Computed values

RPBE//r2SCAN+rVV10 run on N-adsorbed Ag(111) (θ = 13.9 N/nm², initially adsorbate-free surface), reaction N(g) → N(surface), lateral cell area of 0.86 nm² (remark: r2SCAN+rVV10 missed its lab check; a rebuilt layer, which a real surface needn't reach; the slab may be too thin) finished: average reaction energy from zero to this coverage = -1.96 eV
r2SCAN+rVV10 run on F-adsorbed Rh(111) (θ = 5.4 F/nm², initially adsorbate-free surface), reaction HF(g) → F(surface) + 1/2 H2(g), lateral cell area of 0.75 nm² (remark: this method missed its lab check; r2SCAN+rVV10's magnetism here may be an artefact) finished: average reaction energy from zero to this coverage = 0.00 eV
RPBE//r2SCAN+rVV10 run on tungsten (110) surface with a half-monolayer (2×1) oxygen overlayer in threefold hollow sites, after adsorption of 14.2 chlorine atoms per square nanometer, reaction Cl(g) → Cl(surface), lateral cell area of 1.13 nm² (remark: r2SCAN+rVV10 missed its lab check; a rebuilt layer, which a real surface needn't reach) finished: average reaction energy from zero to this coverage = -2.30 eV
rev-vdW-DF2//r2SCAN+rVV10 run on H-terminated Ge(100)-(2×1), one H per dimer atom, with 1.6 HF per nm² adsorbed, reaction HF(g) → HF(surface, split or whole), lateral cell area of 1.28 nm² (remark: r2SCAN+rVV10 missed its lab check on metals; a rebuilt layer, which a real surface needn't reach) finished: average reaction energy from zero to this coverage = -0.43 eV, average ΔE of reaction over the coverage range from 0.8 per nm² to the present coverage = -0.57 eV